Simulation summary

Compound & System & Functional & Remark & Result \\
\hline
low-density a-InGaZnO$_4$ (ρ = 5.24 g/cm³) & In atom (bonded to 5 O; 3.74 Å from the defect) at an O vacancy holding two H (charge +2; as one H on metal and a hydroxyl; the missing O was bonded to 2 Ga and 1 Zn; nearest metals Ga at 1.7 Å, Ga at 1.9 Å, In at 4.0 Å, Ga at 4.0 Å and Zn at 4.2 Å) & LAK on r2SCAN geometries & such values missed their lab check, which had only other elements; a learned potential made the glass & quadrupole coupling C_Q of ¹¹⁵In 140 MHz \\
the reaction Mo(CH2CHCH2)Cp(CO)2* → Mo(CH2CHCH)Cp(CO)2* + H* on Mo(110) precovered with 4.6 H per nm² & 1.75 nm² cell & harmonic transition-state theory on optB88-vdW//rev-vdW-DF2 & the same calculation in rev-vdW-DF2 missed its lab check on clean surfaces' barriers; a bond is so stretched that an adsorbate may be little more than its pieces; an adsorbed state may be short-lived; may be too fast, as any rise to the separated fragments isn't counted & log10 of the forward rate constant in s⁻¹ (200 °C) 7.8; log10 of the forward rate constant in s⁻¹ (300 °C) 8.7; log10 of the forward rate constant in s⁻¹ (400 °C) 9.4 \\